Simulation summary

With r2SCAN+rVV10, we obtain for the corundum-type In2O3(11−20)–Ag(001) interface a film–substrate separation of 1.93 Å.